First-principles data

We ran one-shot HSE06 on r2SCAN+rVV10 orbitals and geometries on an m-HfO2 (001) slab in vacuum (P21/c, 6 cation layers) (2×1 cell, bare, 1 Al on Hf sites and 1 F on O sites per 53 Å² cell, dopants in the middle layers) (remark: not checked against measurements) and found that its dopant solution energy per Al atom, referenced to α-Al2O3 and HF consumed and monoclinic HfO2 and H2O released is 0.269 eV per Al. When an m-ZrO2 (-111) slab in vacuum (P21/c, 6 cation layers) (adsorbate 2 H2O on each face, 2 Al on Zr site(s) and 1 O vacancy per 44 Å² surface cell, dopants in the second cation layer from a face) is calculated with LDA on r2SCAN+rVV10 geometries (remark: not checked against measurements), the E_sol(Al) w.r.t. α-Al₂O₃ and monoclinic ZrO2 is 1.035 eV per Al.